Relaxed structures from a DFT study of AlCl3 adsorbed on Al-terminated RuAl(100) precovered with 22.3 Ru per nm²

They can include metastable forms and reference structures, such as a clean host or a free molecule. Learned potentials proposed many of the starting structures, and made any amorphous part.

A slab (Al49Cl3Ru60, net moment 3.3 μB), relaxed in rev-vdW-DF2 with the first 48 atoms held:
112
Lattice="10.7907 0 0 -4.1503 9.9606 0 0 0 30" pbc="T T F"
Al 0 0 6
Al 4.15 0.83 6
Al 8.3 1.66 6
Al 1.66 2.49 6
Al 5.81 3.32 6
Al -0.83 4.15 6
Al 3.32 4.98 6
Al 7.471 5.81 6
Al 0.83 6.64 6
Al 4.98 7.471 6
Al -1.66 8.3 6
Al 2.49 9.131 6
Ru 2.075 0.415 7.496
Ru 6.225 1.245 7.496
Ru -0.415 2.075 7.496
Ru 3.735 2.905 7.496
Ru 7.886 3.735 7.496
Ru 1.245 4.565 7.496
Ru 5.395 5.395 7.496
Ru -1.245 6.225 7.496
Ru 2.905 7.056 7.496
Ru 7.055 7.886 7.496
Ru 0.415 8.716 7.496
Ru 4.565 9.546 7.496
Al 0 0 8.993
Al 4.15 0.83 8.993
Al 8.3 1.66 8.993
Al 1.66 2.49 8.993
Al 5.81 3.32 8.993
Al -0.83 4.15 8.993
Al 3.32 4.98 8.993
Al 7.471 5.81 8.993
Al 0.83 6.64 8.993
Al 4.98 7.471 8.993
Al -1.66 8.3 8.993
Al 2.49 9.131 8.993
Ru 2.075 0.415 10.489
Ru 6.225 1.245 10.489
Ru -0.415 2.075 10.489
Ru 3.735 2.905 10.489
Ru 7.886 3.735 10.489
Ru 1.245 4.565 10.489
Ru 5.395 5.395 10.489
Ru -1.245 6.225 10.489
Ru 2.905 7.056 10.489
Ru 7.055 7.886 10.489
Ru 0.415 8.716 10.489
Ru 4.565 9.546 10.489
Al 0.004 0.006 11.992
Al 4.142 0.844 11.962
Al 8.334 1.643 11.964
Al 1.662 2.494 11.988
Al 5.794 3.326 11.959
Al -0.814 4.148 11.963
Al 3.316 4.975 11.983
Al 7.445 5.821 11.964
Al 0.842 6.627 11.959
Al 4.976 7.464 11.98
Al -1.689 8.325 11.964
Al 2.51 9.111 11.964
Ru 6.263 1.235 13.432
Ru 7.886 3.729 13.427
Ru -1.269 6.257 13.431
Ru 0.41 8.713 13.427
Ru 2.089 0.434 13.527
Ru -0.403 2.095 13.528
Ru 3.74 2.906 13.518
Ru 1.245 4.569 13.518
Ru 5.379 5.383 13.511
Ru 2.9 7.036 13.511
Ru 7.031 7.886 13.515
Ru 4.575 9.523 13.515
Al 4.26 0.798 14.824
Al 5.873 3.282 14.838
Al -0.903 4.24 14.823
Al 0.771 6.683 14.838
Al 0.013 0.02 14.91
Al 8.313 1.654 14.877
Al 7.481 5.782 14.866
Al 4.944 7.413 14.947
Al -1.67 8.309 14.877
Al 2.461 9.13 14.865
Al 1.676 2.512 14.953
Al 3.303 4.954 14.965
Ru 2.432 0.394 16.534
Ru 6.359 1.224 16.547
Ru -0.571 2.397 16.532
Ru -1.315 6.34 16.548
Ru 7.001 7.76 16.547
Ru 4.47 9.444 16.546
Ru 4.039 2.723 16.565
Ru 7.863 3.694 16.582
Ru 0.958 4.773 16.563
Ru 5.535 5.221 16.551
Ru 2.692 7.118 16.55
Ru 0.385 8.678 16.582
Ru 0.127 0.192 17.464
Ru 1.727 2.589 17.518
Ru 3.244 4.87 17.588
Ru 4.82 7.229 17.981
Ru 4.416 0.752 18.132
Ru 8.38 1.597 18.086
Ru 5.937 3.176 18.148
Ru -1.003 4.365 18.132
Ru 7.479 5.773 18.051
Ru 0.651 6.699 18.147
Ru -1.746 8.349 18.087
Ru 2.451 9.124 18.051
Al 6.001 8.999 19.489
Cl 8.947 0.79 20.361
Cl 4.83 7.244 20.381
Cl -2.707 8.572 20.361

A slab (Al49Cl3Ru60, net moment 0.9 μB), relaxed in rev-vdW-DF2 with the first 48 atoms held:
112
Lattice="10.7907 0 0 -4.1503 9.9606 0 0 0 30" pbc="T T F"
Al 0 0 6
Al 4.15 0.83 6
Al 8.3 1.66 6
Al 1.66 2.49 6
Al 5.81 3.32 6
Al -0.83 4.15 6
Al 3.32 4.98 6
Al 7.471 5.81 6
Al 0.83 6.64 6
Al 4.98 7.471 6
Al -1.66 8.3 6
Al 2.49 9.131 6
Ru 2.075 0.415 7.496
Ru 6.225 1.245 7.496
Ru -0.415 2.075 7.496
Ru 3.735 2.905 7.496
Ru 7.886 3.735 7.496
Ru 1.245 4.565 7.496
Ru 5.395 5.395 7.496
Ru -1.245 6.225 7.496
Ru 2.905 7.056 7.496
Ru 7.055 7.886 7.496
Ru 0.415 8.716 7.496
Ru 4.565 9.546 7.496
Al 0 0 8.993
Al 4.15 0.83 8.993
Al 8.3 1.66 8.993
Al 1.66 2.49 8.993
Al 5.81 3.32 8.993
Al -0.83 4.15 8.993
Al 3.32 4.98 8.993
Al 7.471 5.81 8.993
Al 0.83 6.64 8.993
Al 4.98 7.471 8.993
Al -1.66 8.3 8.993
Al 2.49 9.131 8.993
Ru 2.075 0.415 10.489
Ru 6.225 1.245 10.489
Ru -0.415 2.075 10.489
Ru 3.735 2.905 10.489
Ru 7.886 3.735 10.489
Ru 1.245 4.565 10.489
Ru 5.395 5.395 10.489
Ru -1.245 6.225 10.489
Ru 2.905 7.056 10.489
Ru 7.055 7.886 10.489
Ru 0.415 8.716 10.489
Ru 4.565 9.546 10.489
Al 1.671 2.481 11.941
Al 4.166 0.82 11.971
Al 8.275 1.664 11.966
Al 5.811 3.314 11.986
Al -0.876 4.178 11.955
Al 3.341 4.973 11.963
Al 7.453 5.818 11.992
Al 0.816 6.665 11.964
Al 5.01 7.45 11.988
Al -1.655 8.306 11.984
Al 2.495 9.128 11.966
Al -4.135 9.946 11.966
Ru -0.439 2.106 13.406
Ru 1.204 4.577 13.4
Ru 2.106 0.423 13.484
Ru 6.236 1.211 13.521
Ru 3.742 2.874 13.48
Ru 7.848 3.751 13.52
Ru -1.28 6.256 13.511
Ru 2.928 7.047 13.465
Ru 0.447 8.724 13.518
Ru 4.583 9.526 13.466
Ru 5.396 5.374 13.557
Ru 7.076 7.89 13.553
Al 0.007 0.079 14.794
Al 8.34 1.652 14.838
Al 1.595 2.54 14.767
Al 3.239 4.937 14.785
Al 0.832 6.614 14.83
Al 5.772 3.22 14.944
Al -0.869 4.184 14.858
Al -1.581 8.375 14.948
Al 2.596 9.058 14.911
Al 4.186 0.813 14.957
Al 7.437 5.831 14.993
Al 4.986 7.471 14.953
Ru 1.897 0.669 16.496
Ru -0.417 2.145 16.471
Ru 3.412 2.997 16.527
Ru 7.86 3.597 16.543
Ru 1.174 4.558 16.475
Ru 2.812 6.78 16.536
Ru 6.526 1.041 16.61
Ru 5.089 5.162 16.567
Ru -1.152 6.317 16.575
Ru 7.173 8.235 16.577
Ru 0.707 8.527 16.607
Ru 4.799 9.732 16.572
Ru 4.181 0.823 17.527
Ru 7.31 5.893 17.561
Ru 5.077 7.395 17.576
Ru 5.632 3.062 17.752
Ru -1.482 8.573 17.794
Ru -0.874 4.16 17.943
Ru 2.838 8.886 17.948
Ru 0.874 6.465 18.128
Ru 0.091 0.298 18.192
Ru 8.481 1.729 18.156
Ru 1.455 2.646 18.173
Ru 3.044 4.854 18.203
Cl 0.952 1.372 20.23
Al -0.628 3.235 20.199
Cl 8.348 1.848 20.541
Cl -0.207 4.205 22.033

A slab (Al49Cl3Ru60, net moment 3.3 μB), relaxed in rev-vdW-DF2 with the first 48 atoms held:
112
Lattice="10.7907 0 0 -4.1503 9.9606 0 0 0 30" pbc="T T F"
Al 0 0 6
Al 4.15 0.83 6
Al 8.3 1.66 6
Al 1.66 2.49 6
Al 5.81 3.32 6
Al -0.83 4.15 6
Al 3.32 4.98 6
Al 7.471 5.81 6
Al 0.83 6.64 6
Al 4.98 7.471 6
Al -1.66 8.3 6
Al 2.49 9.131 6
Ru 2.075 0.415 7.496
Ru 6.225 1.245 7.496
Ru -0.415 2.075 7.496
Ru 3.735 2.905 7.496
Ru 7.886 3.735 7.496
Ru 1.245 4.565 7.496
Ru 5.395 5.395 7.496
Ru -1.245 6.225 7.496
Ru 2.905 7.056 7.496
Ru 7.055 7.886 7.496
Ru 0.415 8.716 7.496
Ru 4.565 9.546 7.496
Al 0 0 8.993
Al 4.15 0.83 8.993
Al 8.3 1.66 8.993
Al 1.66 2.49 8.993
Al 5.81 3.32 8.993
Al -0.83 4.15 8.993
Al 3.32 4.98 8.993
Al 7.471 5.81 8.993
Al 0.83 6.64 8.993
Al 4.98 7.471 8.993
Al -1.66 8.3 8.993
Al 2.49 9.131 8.993
Ru 2.075 0.415 10.489
Ru 6.225 1.245 10.489
Ru -0.415 2.075 10.489
Ru 3.735 2.905 10.489
Ru 7.886 3.735 10.489
Ru 1.245 4.565 10.489
Ru 5.395 5.395 10.489
Ru -1.245 6.225 10.489
Ru 2.905 7.056 10.489
Ru 7.055 7.886 10.489
Ru 0.415 8.716 10.489
Ru 4.565 9.546 10.489
Al 0.004 0.006 11.98
Al 4.139 0.843 11.959
Al 8.325 1.649 11.964
Al 1.663 2.496 11.983
Al 5.794 3.322 11.963
Al -0.814 4.145 11.959
Al 3.317 4.977 11.988
Al 7.436 5.828 11.965
Al 0.838 6.627 11.962
Al 4.976 7.465 11.992
Al -1.68 8.32 11.964
Al 2.519 9.106 11.964
Ru 6.249 1.213 13.432
Ru 7.884 3.742 13.428
Ru -1.285 6.236 13.432
Ru 0.421 8.718 13.427
Ru 2.081 0.435 13.51
Ru -0.4 2.088 13.51
Ru 3.736 2.9 13.518
Ru 1.24 4.564 13.518
Ru 5.383 5.375 13.528
Ru 2.891 7.036 13.527
Ru 7.046 7.909 13.516
Ru 4.59 9.546 13.515
Al 4.21 0.786 14.837
Al 5.881 3.23 14.824
Al -0.894 4.19 14.838
Al 0.719 6.673 14.823
Al 0.039 0.059 14.946
Al 8.289 1.689 14.865
Al 7.455 5.818 14.879
Al 4.967 7.452 14.91
Al -1.631 8.303 14.865
Al 2.501 9.12 14.878
Al 1.677 2.516 14.964
Al 3.304 4.957 14.952
Ru 6.296 1.128 16.547
Ru -0.558 2.252 16.549
Ru 5.545 5.07 16.535
Ru -1.379 6.249 16.547
Ru 2.547 7.07 16.533
Ru 7.153 7.995 16.548
Ru 4.626 9.677 16.547
Ru 2.292 0.353 16.55
Ru 4.02 2.692 16.565
Ru 7.905 3.78 16.582
Ru 0.939 4.749 16.564
Ru 0.446 8.75 16.582
Ru 3.249 4.875 17.52
Ru 4.854 7.282 17.458
Ru 1.732 2.601 17.584
Ru 0.163 0.249 17.982
Ru 4.332 0.767 18.148
Ru 8.291 1.702 18.05
Ru 5.982 3.101 18.134
Ru -0.957 4.296 18.147
Ru 7.386 5.877 18.08
Ru 0.563 6.717 18.134
Ru -1.619 8.31 18.053
Ru 2.581 9.077 18.082
Al 5.621 8.434 19.485
Cl 0.147 0.231 20.383
Cl 6.817 6.679 20.357
Cl 3.54 8.852 20.358

A slab (Al49Cl3Ru60, net moment 0.1 μB), relaxed in rev-vdW-DF2 with the first 48 atoms held:
112
Lattice="10.7907 0 0 -4.1503 9.9606 0 0 0 30" pbc="T T F"
Al 0 0 6
Al 4.15 0.83 6
Al 8.3 1.66 6
Al 1.66 2.49 6
Al 5.81 3.32 6
Al -0.83 4.15 6
Al 3.32 4.98 6
Al 7.471 5.81 6
Al 0.83 6.64 6
Al 4.98 7.471 6
Al -1.66 8.3 6
Al 2.49 9.131 6
Ru 2.075 0.415 7.496
Ru 6.225 1.245 7.496
Ru -0.415 2.075 7.496
Ru 3.735 2.905 7.496
Ru 7.886 3.735 7.496
Ru 1.245 4.565 7.496
Ru 5.395 5.395 7.496
Ru -1.245 6.225 7.496
Ru 2.905 7.056 7.496
Ru 7.055 7.886 7.496
Ru 0.415 8.716 7.496
Ru 4.565 9.546 7.496
Al 0 0 8.993
Al 4.15 0.83 8.993
Al 8.3 1.66 8.993
Al 1.66 2.49 8.993
Al 5.81 3.32 8.993
Al -0.83 4.15 8.993
Al 3.32 4.98 8.993
Al 7.471 5.81 8.993
Al 0.83 6.64 8.993
Al 4.98 7.471 8.993
Al -1.66 8.3 8.993
Al 2.49 9.131 8.993
Ru 2.075 0.415 10.489
Ru 6.225 1.245 10.489
Ru -0.415 2.075 10.489
Ru 3.735 2.905 10.489
Ru 7.886 3.735 10.489
Ru 1.245 4.565 10.489
Ru 5.395 5.395 10.489
Ru -1.245 6.225 10.489
Ru 2.905 7.056 10.489
Ru 7.055 7.886 10.489
Ru 0.415 8.716 10.489
Ru 4.565 9.546 10.489
Al -0.838 4.16 11.942
Al 4.162 0.814 11.989
Al 8.281 1.666 11.967
Al 1.7 2.46 11.955
Al 5.813 3.325 11.98
Al 3.342 4.976 11.964
Al 7.46 5.827 11.967
Al 0.816 6.652 11.968
Al 4.976 7.479 11.964
Al -1.667 8.297 11.989
Al 2.461 9.147 11.988
Al -4.14 9.938 11.967
Ru -0.38 2.066 13.407
Ru 1.273 4.526 13.412
Ru 2.099 0.386 13.523
Ru 6.212 1.262 13.546
Ru 3.772 2.879 13.504
Ru 7.882 3.777 13.471
Ru 5.393 5.432 13.5
Ru -1.276 6.221 13.492
Ru 2.896 7.069 13.467
Ru 7.02 7.881 13.527
Ru 4.54 9.55 13.474
Ru 0.393 8.706 13.559
Al 10.768 0.031 14.836
Al 8.359 1.708 14.782
Al -0.766 4.107 14.776
Al 3.318 4.961 14.832
Al 0.833 6.549 14.785
Al 1.713 2.454 14.876
Al 5.84 3.434 14.919
Al 4.878 7.521 14.928
Al 2.483 9.13 14.944
Al 4.165 0.802 14.997
Al 7.43 5.845 14.966
Al -1.743 8.24 14.956
Ru 1.285 4.488 16.443
Ru 6.436 1.509 16.532
Ru -0.36 2.091 16.471
Ru 8.141 3.689 16.463
Ru -1.037 5.985 16.522
Ru 2.72 6.846 16.527
Ru 1.925 0.347 16.583
Ru 3.868 3.041 16.598
Ru 5.136 5.535 16.643
Ru 6.738 8.105 16.637
Ru 0.331 8.32 16.574
Ru 4.629 9.864 16.552
Ru 2.396 9.197 17.547
Ru 4.27 0.688 17.56
Ru 7.468 5.86 17.554
Ru -1.838 8.034 17.74
Ru 4.628 7.716 17.946
Ru 1.707 2.493 17.952
Ru 6.059 3.527 17.985
Ru -0.615 4.026 18.074
Ru -0.088 0.215 18.159
Ru 8.434 1.886 18.181
Ru 3.155 4.921 18.161
Ru 0.844 6.283 18.214
Cl 7.171 2.782 19.985
Al 0.823 3.509 20.052
Cl 2.096 5.644 20.259
Cl 0.614 2.975 22.087

A slab (Al49Cl3Ru60, net moment 1 μB), relaxed in rev-vdW-DF2 with the first 48 atoms held:
112
Lattice="10.7907 0 0 -4.1503 9.9606 0 0 0 30" pbc="T T F"
Al 0 0 6
Al 4.15 0.83 6
Al 8.3 1.66 6
Al 1.66 2.49 6
Al 5.81 3.32 6
Al -0.83 4.15 6
Al 3.32 4.98 6
Al 7.471 5.81 6
Al 0.83 6.64 6
Al 4.98 7.471 6
Al -1.66 8.3 6
Al 2.49 9.131 6
Ru 2.075 0.415 7.496
Ru 6.225 1.245 7.496
Ru -0.415 2.075 7.496
Ru 3.735 2.905 7.496
Ru 7.886 3.735 7.496
Ru 1.245 4.565 7.496
Ru 5.395 5.395 7.496
Ru -1.245 6.225 7.496
Ru 2.905 7.056 7.496
Ru 7.055 7.886 7.496
Ru 0.415 8.716 7.496
Ru 4.565 9.546 7.496
Al 0 0 8.993
Al 4.15 0.83 8.993
Al 8.3 1.66 8.993
Al 1.66 2.49 8.993
Al 5.81 3.32 8.993
Al -0.83 4.15 8.993
Al 3.32 4.98 8.993
Al 7.471 5.81 8.993
Al 0.83 6.64 8.993
Al 4.98 7.471 8.993
Al -1.66 8.3 8.993
Al 2.49 9.131 8.993
Ru 2.075 0.415 10.489
Ru 6.225 1.245 10.489
Ru -0.415 2.075 10.489
Ru 3.735 2.905 10.489
Ru 7.886 3.735 10.489
Ru 1.245 4.565 10.489
Ru 5.395 5.395 10.489
Ru -1.245 6.225 10.489
Ru 2.905 7.056 10.489
Ru 7.055 7.886 10.489
Ru 0.415 8.716 10.489
Ru 4.565 9.546 10.489
Al -1.658 8.299 11.938
Al 10.749 0.028 11.961
Al 4.166 0.827 11.967
Al 8.293 1.665 11.991
Al 1.651 2.512 11.967
Al 5.836 3.303 11.986
Al -0.824 4.154 11.983
Al 3.329 4.974 11.964
Al 7.48 5.797 11.967
Al 0.846 6.63 11.964
Al 4.957 7.47 11.967
Al 2.488 9.123 11.983
Ru 2.036 0.431 13.415
Ru 7.026 7.915 13.415
Ru 6.234 1.23 13.54
Ru -0.436 2.108 13.52
Ru 3.762 2.904 13.48
Ru 7.903 3.733 13.54
Ru 1.285 4.577 13.512
Ru 5.406 5.371 13.48
Ru -1.215 6.243 13.468
Ru 2.91 7.014 13.512
Ru 0.41 8.681 13.469
Ru 4.526 9.552 13.52
Al 4.097 0.798 14.79
Al 1.684 2.479 14.846
Al 7.48 5.872 14.79
Al 4.999 7.453 14.846
Al -1.733 8.349 14.766
Al 10.74 0.034 14.872
Al -0.76 4.255 14.909
Al 3.414 4.918 14.944
Al 2.421 9.025 14.909
Al 8.287 1.669 14.979
Al 5.825 3.311 14.968
Al 0.872 6.612 14.966
Ru 2.051 0.418 16.463
Ru -1.423 6.474 16.486
Ru 7.043 7.907 16.463
Ru 0.117 8.784 16.486
Ru 5.986 0.969 16.573
Ru -0.291 2.321 16.553
Ru 3.637 2.626 16.583
Ru 8.048 4.062 16.573
Ru 5.615 5.594 16.583
Ru 4.386 9.336 16.553
Ru 1.538 4.375 16.672
Ru 3.194 6.858 16.672
Ru 8.212 1.719 17.509
Ru 5.933 3.239 17.566
Ru 0.843 6.632 17.578
Ru 10.668 0.082 17.714
Ru -0.663 4.479 17.899
Ru 2.251 8.85 17.899
Ru 3.704 4.724 17.968
Ru -1.82 8.407 18.147
Ru 3.96 0.655 18.162
Ru 1.653 2.263 18.208
Ru 7.559 6.054 18.162
Ru 5.188 7.564 18.208
Al -3.588 9.585 19.947
Cl 1.232 1.708 20.617
Cl 5.537 8.167 20.617
Cl -1.785 8.383 20.572

A slab (Al48Ru60, net moment 3.1 μB), relaxed in rev-vdW-DF2 with the first 48 atoms held:
108
Lattice="10.7907 0 0 -4.1503 9.9606 0 0 0 30" pbc="T T F"
Al 0 0 6
Al 4.15 0.83 6
Al 8.3 1.66 6
Al 1.66 2.49 6
Al 5.81 3.32 6
Al -0.83 4.15 6
Al 3.32 4.98 6
Al 7.471 5.81 6
Al 0.83 6.64 6
Al 4.98 7.471 6
Al -1.66 8.3 6
Al 2.49 9.131 6
Ru 2.075 0.415 7.496
Ru 6.225 1.245 7.496
Ru -0.415 2.075 7.496
Ru 3.735 2.905 7.496
Ru 7.886 3.735 7.496
Ru 1.245 4.565 7.496
Ru 5.395 5.395 7.496
Ru -1.245 6.225 7.496
Ru 2.905 7.056 7.496
Ru 7.055 7.886 7.496
Ru 0.415 8.716 7.496
Ru 4.565 9.546 7.496
Al 0 0 8.993
Al 4.15 0.83 8.993
Al 8.3 1.66 8.993
Al 1.66 2.49 8.993
Al 5.81 3.32 8.993
Al -0.83 4.15 8.993
Al 3.32 4.98 8.993
Al 7.471 5.81 8.993
Al 0.83 6.64 8.993
Al 4.98 7.471 8.993
Al -1.66 8.3 8.993
Al 2.49 9.131 8.993
Ru 2.075 0.415 10.489
Ru 6.225 1.245 10.489
Ru -0.415 2.075 10.489
Ru 3.735 2.905 10.489
Ru 7.886 3.735 10.489
Ru 1.245 4.565 10.489
Ru 5.395 5.395 10.489
Ru -1.245 6.225 10.489
Ru 2.905 7.056 10.489
Ru 7.055 7.886 10.489
Ru 0.415 8.716 10.489
Ru 4.565 9.546 10.489
Al 1.677 2.479 11.942
Al 4.168 0.818 11.975
Al 8.271 1.665 11.966
Al 5.809 3.313 11.985
Al -0.873 4.179 11.95
Al 3.342 4.973 11.964
Al 7.45 5.824 11.991
Al 0.815 6.666 11.966
Al 5.009 7.452 11.99
Al -1.654 8.305 11.985
Al 2.492 9.129 11.97
Al -4.135 9.943 11.964
Ru -0.435 2.105 13.395
Ru 1.21 4.572 13.395
Ru 2.11 0.415 13.487
Ru 6.233 1.215 13.528
Ru 3.749 2.873 13.487
Ru 7.844 3.759 13.51
Ru -1.284 6.255 13.509
Ru 2.923 7.046 13.465
Ru 0.445 8.721 13.528
Ru 4.581 9.533 13.465
Ru 5.395 5.374 13.56
Ru 7.075 7.894 13.559
Al 0.013 0.094 14.791
Al 8.335 1.679 14.832
Al 1.608 2.525 14.762
Al -0.871 4.177 14.833
Al 3.237 4.933 14.79
Al 0.826 6.602 14.831
Al 4.977 7.473 14.941
Al 2.597 9.059 14.911
Al 4.182 0.809 14.968
Al 5.791 3.23 14.961
Al 7.43 5.837 15.001
Al -1.585 8.354 14.962
Ru 1.879 0.675 16.544
Ru -0.419 2.176 16.453
Ru 3.42 2.987 16.544
Ru 1.15 4.532 16.452
Ru 2.796 6.77 16.538
Ru 4.788 9.755 16.539
Ru 6.528 1.056 16.607
Ru 7.918 3.649 16.588
Ru 5.073 5.181 16.575
Ru -1.155 6.23 16.587
Ru 7.131 8.265 16.577
Ru 0.706 8.51 16.607
Ru 4.181 0.81 17.536
Ru 7.301 5.922 17.569
Ru 5.05 7.424 17.556
Ru 5.655 3.075 17.72
Ru -1.492 8.539 17.722
Ru 2.842 8.896 17.927
Ru -0.81 4.138 18.04
Ru 8.525 1.708 18.121
Ru 0.871 6.414 18.121
Ru 0.012 0.37 18.21
Ru 1.442 2.637 18.152
Ru 2.981 4.829 18.21
